1. a-InGaZnO₄ (cooling rate 3 K/ps), O atom (bonded to 1 In and 2 Zn at 1.87 to 2.09 Å), defect-free, quenched sample 5: LAK on r2SCAN geometries (remark: such values missed their lab check; a learned potential made the glass) ¹⁷O quadrupole coupling C_Q (eQV_zz/h) 4.58 MHz
2. amorphous multicomponent oxide with In, Ga and Zn cations in a mole ratio of 4:1:1, O atom (bonded to 4 In; 3.00 Å from the defect) at interstitial H (charge -1; as a hydroxyl; nearest metals In at 2.5 Å, Zn at 2.6 Å, In at 2.7 Å, In at 2.7 Å and In at 3.0 Å): LAK on r2SCAN geometries (remark: such values missed their lab check; a learned potential made the glass; it may ionize in a larger cell; metals trap two of the electrons, and in HSE06 such forms are almost never as stable as charge +1) ¹⁷O quadrupole coupling C_Q (eQV_zz/h) 2.90 MHz
3. amorphous multicomponent oxide with In, Ga and Zn cations in a mole ratio of 4:2:3, O atom (bonded to 2 In and 2 Zn; 2.87 Å from the defect) at an O vacancy (charge +2; the missing O was bonded to 2 In and 2 Zn; nearest metals Zn at 2.3 Å, In at 2.5 Å, Zn at 2.6 Å, In at 3.1 Å and In at 3.3 Å): LAK on r2SCAN geometries (remark: such values missed their lab check; a learned potential made the glass) ¹⁷O quadrupole coupling C_Q (eQV_zz/h) 3.72 MHz
4. amorphous Ga₂O₃ (a-Ga₂O₃), O atom (bonded to 4 Ga; 2.39 Å from the defect) at an O vacancy holding one H (charge +1; as H on metal; the missing O was bonded to 3 Ga; nearest metals Ga at 1.7 Å, Ga at 2.0 Å, Ga at 2.0 Å, Ga at 2.9 Å and Ga at 3.1 Å): LAK on r2SCAN geometries (remark: such values missed their lab check; a learned potential made the glass) ¹⁷O quadrupole coupling C_Q (eQV_zz/h) 3.74 MHz
5. amorphous In-Ga-Zn oxide (In:Ga:Zn = 1:1:4), O atom (bonded to 4 Zn; 2.86 Å from the defect) at an O vacancy holding one H (charge -1; as H on metal; the missing O was bonded to 1 In, 1 Ga and 2 Zn; nearest metals Zn at 1.6 Å, In at 1.6 Å, Zn at 2.1 Å, Zn at 2.4 Å and Ga at 2.9 Å): LAK on r2SCAN geometries (remark: such values missed their lab check; a learned potential made the glass; it may ionize in a larger cell; metals trap two of the electrons, and in HSE06 such forms are almost never as stable as charge +1) ¹⁷O quadrupole coupling C_Q (eQV_zz/h) -2.41 MHz
6. amorphous multicomponent oxide with In, Ga and Zn cations in a mole ratio of 10:1:1, O atom (bonded to 1 In and 2 Ga at 1.84 to 2.15 Å), defect-free, quenched sample 4: HSE06 on r2SCAN geometries (remark: such values missed their lab check; a learned potential made the glass) ¹⁷O quadrupole coupling C_Q (eQV_zz/h) 5.46 MHz